DFT results

At the DFT-r2SCAN level, Sr2Pb2Mg2P2BiSb (space group Cm) (on the lattice of Sr2Ca2Mg2P2BiSb) shows a hole effective mass mh* harmonically averaged over directions of 0.487 m_0.

According to OFR2, F6 Hf1 Li1 Na1 (space group P312) (remark: doubtful) has a hole effective mass mh* harmonically averaged over directions of 2.414 m_0.

According to rVV10, C4H8N2O3 (space group P21) (remark: doubtful) has a hole effective mass mh* harmonically averaged over directions of 2.627 m_0.

At the HSE12s level, C2H6Zn (space group P21/c) (under 2 GPa) (remark: doubtful) shows a hole effective mass mh* harmonically averaged over directions of 1.908 m_0.

At the HSEsol level, PdS2Br6 (space group P-1) (remark: doubtful) shows a hole effective mass mh* harmonically averaged over directions of 1.086 m_0.

At the DFT (LDA) level, Ca2NCl (space group R-3m) (remark: doubtful) shows a hole effective mass mh* harmonically averaged over directions of 2.325 m_0.

At the r2SCAN+rVV10 level, Co1 Cu1 H6 K2 (space group P-3m1) (remark: doubtful) shows a hole effective mass mh* harmonically averaged over directions of 1.835 m_0.

At the GLLB-SC level, CaTiPb2O6 (space group P4mm) (-0.75% biaxial strain in the (001) plane) shows a hole effective mass mh* harmonically averaged over directions of 0.838 m_0.

According to DFT-PBEsol, Y2Si2O7 (space group Fd-3m) (+0.5% uniaxial strain along [110]) (remark: doubtful) has a hole effective mass mh* harmonically averaged over directions of 1.456 m_0.

According to DFT-r2SCAN, hexagonal yttrium oxide (space group P-3m1) (-2% uniaxial deformation along [11-20]) has a hole effective mass mh* harmonically averaged over directions of 0.945 m_0, a ΔE vs. the undeformed cell of 1.555 meV atom⁻¹ and a uniaxial stress (tension positive) of -1.653 GPa.

At the DFT-r2SCAN level, K1 Na1 Rb1 Sb1 (space group P63mc) shows a hole effective mass mh* harmonically averaged over directions of 0.774 m_0, a Voigt–Reuss–Hill shear modulus of 9.22 GPa, a modulus of elasticity (Hill average) of 22.82 GPa, a total-energy difference E − E_P-3m1 of 4.49 meV atom⁻¹ and a Poisson's ratio from the Hill-averaged bulk and shear moduli of 0.238.

According to DFT-r2SCAN, Bi1 Ca1 Cs1 (space group P4/nmm) (under 3 GPa) (remark: doubtful) has a hole effective mass mh* harmonically averaged over directions of 2.547 m_0.